Calculations on the gas-phase reaction TiI3 → TiI2 + I with a collision-limit estimate on ωB97M-V//PBE0-D3(BJ) (remark: not checked against measurements; unsure, as CCSD(T) disagrees) yield a log10 k<sub>∞</sub> (s⁻¹), upper bound, 200 °C of -11.1, a log10 k<sub>∞</sub> (s⁻¹), upper bound, 300 °C of -6.3 and a log10 k<sub>∞</sub> (s⁻¹), upper bound, 400 °C of -2.9.
Calculations on Ni(111) with adsorbed CH<sub>3</sub>C with rev-vdW-DF2 yield a Bader charge on the adsorbate (net) of -0.28 e, an adsorption-induced work function change at a coverage of one adsorbate per 0.85 nm² of -0.53 eV and a highest-frequency harmonic mode of the adsorbate of 2979 cm^-1.
With r²SCAN+rVV10, we obtain for the etch step CCl4(g) → CCl3 (on 2 Ta) + Cl (on 1 Ta), where the CCl3 is held only through its Cl, with no bond from its C to the surface (CCl4 breaking its C-Cl bond) on bare cubic TaN(100), distorted (1.54 nm² surface cell) (remark: a far lower form of the product probably exists; its electronic state is in doubt; the ideal slab's distortion is peculiar to this cell) a zero-point vibrational energy correction to the reaction energy, separated reactants to product of -0.03 eV.
Calculations on the Pt<sub>Si</sub>-Sn<sub>Si</sub> associate in Si-I (total magnetic moment 1 μB for q = +1 and 0 μB for q = 0) with HSE06 (remark: the spin is unsure; from an extrapolated curve; such barriers missed their lab check, and real ones can be far lower) yield a classical hole capture barrier at charge 0 from the configuration coordinate diagram of 0.08 eV.
Calculations on the reaction AlCl3(g) → AlCl2* + Cl* (dissociative adsorption; AlCl2 goes to the Si atom and Cl to the C atom) at an atom of a step's edge and a top atom bonded to it (bare Si and bare C) on H-covered 4H-SiC(000-1) with bilayer steps, apart from the reacting sites (2.62 nm² surface cell) with transition-state theory on HSE06-D3(BJ)//r²SCAN+rVV10 (remark: r2SCAN+rVV10 missed its lab check on barriers) yield a log10 of the rate in s⁻¹ per unoccupied site for gas-phase reactant at 1 Torr crossing the barrier at 1350 °C of 3.4, a log10 of the rate in s⁻¹ per unoccupied site for gas-phase reactant at 1 Torr crossing the barrier at 1600 °C of 3.3, a log10 k (s⁻¹) for barrier crossing from the adsorbed state, 1100 °C of 2.3, a log10 k (s⁻¹) for barrier crossing from the adsorbed state, 1350 °C of 4.1 and a log10 k (s⁻¹) for barrier crossing from the adsorbed state, 1600 °C of 5.4.
With r2SCAN, we obtain for an O atom (bonded to 1 In and 2 Ga at 1.86 to 2.14 Å) in amorphous InGaZnO<sub>4</sub> cooled from the melt at 270 K/ps (quenched, defect-free, sample ID 2) (remark: such values missed their lab check; a learned potential made the glass) a ¹⁷O quadrupole coupling C_Q (eQV_zz/h) of 5.21 MHz and a quadrupole asymmetry parameter η of 0.67.
With r²SCAN ΔSCF on r²SCAN+rVV10 geometries, we obtain for an O atom (in C8H10O2Ru; bonded to C, and to Ru of the surface; one of 2 alike) of the adsorbed product of the step Ru(dmbd)(CO)3 → Ru(dmbd)(CO)2* + CO* (dmbd = 2,3-dimethylbutadiene) on clean (0001) surface of ruthenium (at a coverage of 0.99/nm²) (remark: its lab check passed, but had no case like this; the product may have lower forms) a BE(O 1s) relative to the Fermi edge with single-line experimental calibration of 530.69 eV.
With r²SCAN+rVV10//rev-vdW-DF2, we obtain for the reaction Ni(acac)2(g) + 2 SiH2I2(g) → NiSi2(s) + 3 C2H2(g) + 4 CO(g) + 4 H2(g) + 4 HI(g) (acac: acetylacetonate) (remark: this method missed its lab check, putting depositions too far uphill) an electronic contribution to the reaction energy of 15.97 eV, a Δ<sub>r</sub>G at 200 °C, p<sub>i</sub> = 1 bar for every gas of 6.27 eV, a Δ<sub>r</sub>G at 300 °C, p<sub>i</sub> = 1 bar for every gas of 4.58 eV and a Δ<sub>r</sub>G at 400 °C, p<sub>i</sub> = 1 bar for every gas of 2.87 eV.
Calculations on the C<sub>O</sub>-H<sub>i</sub> associate in m-HfO<sub>2</sub> (O site with 3 Hf ligands, mean bond length 2.08 Å, net spin moment 0 μB when the charge is +3 and 1 μB when it is +2, metastable geometry at charge +3) with DD-r²SCAN (remark: it has rearranged away from the named sites; one charge is never the lowest (negative U); such values missed their lab check) yield a vertical photoionisation energy for electron release from charge state +2 of 6.05 eV.
With transition-state theory on r²SCAN+rVV10, we obtain for hexamethyldisilazane adsorbed on bare W(110) (1.13 nm² cell, gas at 10 Pa) a base-10 logarithm of the equilibrium fractional coverage of the intact adsorbate at 250 °C, without reactions of -5.6.
With PBEsol, we obtain for O on C's site in C (Fd-3m) (charge -2) (remark: from a small supercell, whose images affect the defect strongly) an on-site force constant of O along the softest direction of 9.4 eV/Å², an on-site IFC of O (intermediate axis) of 27.0 eV/Å² and a maximum principal value of the onsite force-constant tensor Φ<sub>ii</sub> of the oxygen atom of 51.1 eV/Å².
Calculations on Mo<sub>i</sub> in h-BN (P6<sub>3</sub>/mmc) with HSE06 (remark: a lower state may be missing; less sure for a partly filled d or f shell; a charge may not be stable; the host's gap may be too narrow; this method missed its lab check) yield a (0/2−) level relative to the valence band maximum of 5.49 eV and a (0/2−) level's depth below the conduction band minimum of 0.02 eV.
With RPBE, we obtain for AlMe adsorbed on bare Cu(111) (coverage 1.14 per nm², intact) a shortest Al-Cu bond length between adsorbate and surface of 2.45 Å.
With HSE06, we obtain for Se<sub>O</sub> in bixbyite In<sub>2</sub>O<sub>3</sub> (Ia-3) (Δμ<sub>i</sub> = 0 for all elements, relative to the elemental phases) (remark: an unsure finite-size correction; not checked against measurements) a defect formation energy of the +6 charge state for E<sub>F</sub> at the valence band edge of -2.67 eV.
With PBE0-D3(BJ), we obtain for gaseous AsMe2(NCO) an interatomic distance between the central arsenic atom and the carbon atom of the ligand of 1.952 Å, an interatomic distance between the central arsenic atom and the nitrogen atom of the ligand of 1.867 Å, an intrinsic atomic orbital charge on the central As of 0.76 e and a Q<sub>Bader</sub> of the central As of 1.17 e.
With rev-vdW-DF2//r²SCAN+rVV10, we obtain for the etch step *AlF + *F → AlF2(g) (the Al is an adatom, and takes F from the terrace) on RuAl(110), terrace coverage 1.0 F/nm² (1.00 nm² surface cell) (remark: not checked against measurements; its electronic state is in doubt; r2SCAN+rVV10's magnetism here may be an artefact) a ΔE‡ of 0.00 eV and a barrier for the reverse step, starting from the adsorbed products of 0.46 eV.
Calculations on anatase TiO2 with 1 Be for Ti and 2 F for O in 8 formula units (lowest arrangement found, stress-free, space group P1, the ideal anatase cell's axes a ≤ b) with r²SCAN+rVV10 (remark: not checked against measurements) yield a lattice parameter a of 3.742 Å, a cell parameter along the b axis of 3.819 Å, a lattice parameter c of 9.453 Å, a V<sub>cell</sub>/Z of 33.77 Å³ and a max(abs(α − 90°), abs(β − 90°), abs(γ − 90°)) of 0.6 degrees.
Calculations on the gas-phase ion-pair formation e⁻ + ZrCl3(StBu) → ZrCl3⁻ + StBu⁺ (rearranged) + e⁻ with r²SCAN-D4//ωB97X-D3(BJ) (remark: not checked against measurements; a ground state's spin is unsure) yield a 0 K thermochemical limit for the reaction of 8.57 eV.
Calculations on gaseous GeCl2(NEtMe) (name: dichloro(ethylmethylamido)germanium) with binary-encounter-Bethe (BEB) theory on Hartree-Fock orbitals with an ωB97M-V threshold (remark: not checked against measurements; its ionization threshold is unsure) yield an ionization rate constant K<sub>iz</sub> for Maxwellian electrons at T<sub>e</sub> = 2 eV of 4.4e-16 m³/s, an ionization rate constant K<sub>iz</sub> for Maxwellian electrons at T<sub>e</sub> = 3 eV of 3.5e-15 m³/s, an ionization rate constant K<sub>iz</sub> for Maxwellian electrons at T<sub>e</sub> = 5 eV of 2.4e-14 m³/s and an ionization rate constant K<sub>iz</sub> for Maxwellian electrons at T<sub>e</sub> = 10 eV of 1.3e-13 m³/s.
Calculations on polar orthorhombic (Pca21) Hf0.5Zr0.5O2 with Er on 6.25% of the cation sites and compensating vacancies on 1.56% of the O sites ((001) film at +2% biaxial strain, one quasi-random Hf15Zr15Er2O63 cell) with r²SCAN+rVV10 yield a mean BEC of Er of 3.91 e, a mean BEC of Hf of 5.21 e, a mean BEC of Zr of 5.28 e and a mean BEC of O of -2.62 e.
With ωB97M-V//ωB97X-D3(BJ), we obtain for gaseous TaCl2Br (name: bromodichlorotantalum) a weight of Ta-centered 5d orbitals in the relaxed anion's excess-electron orbital of 83 %, a weight of Cl-centered 3p orbitals in the relaxed anion's excess-electron orbital of 12 %, a proportion of the added electron's orbital lying outside the occupied shells of the free atoms at the optimized anion geometry of 5 % and a r<sub>rms</sub> of the extra electron's orbital in the relaxed anion of 1.5 Å.
With CCSD(T)//ωB97X-D3(BJ), we obtain for the gas-phase dissociation CHF=CF → CHF + CF (parent molecule: 1,2-difluorovinyl radical) (remark: not checked against measurements) a bond strength (BDE, 0 K) of 4.35 eV.
With CCSD(T)//ωB97X-D3(BJ), we obtain for gaseous Ir(NO) (name: nitrosyliridium) (remark: not checked against measurements) an EA_vert of 1.41 eV, an adiabatic electron affinity (AEA) of 1.55 eV and a first VDE of the corresponding monoanion of 1.76 eV.
With PBEsol + spin-orbit coupling + Landauer transport, we obtain for the Σ43 (335)[1-10] symmetric tilt grain boundary in fcc Ir (remark: the same calculation in r2SCAN missed its lab check) a specific resistance of 0.641 fΩ m², a 1 − T̄ (T̄ = mean electron transmission probability) of 54.5 % and a Landauer conductance divided by cross-sectional area of 0.8506 ×10¹⁵ S/m².